DFT results

DFT-r2SCAN gives a neutral N vacancy (V_{N}) (site 6 of 8) in Zn3In2Ge3N8 in Pm (vs. pure elements, 32 atoms/cell) an E_form of 1.92 eV.

SevenNet-l3i5 (machine-learned potential) gives a neutral O vacancy (V_{O}) (2-fold site) in BaCa2As2O8 in R-3 (vs. pure elements, 26 atoms/cell) an E_form of 2.37 eV.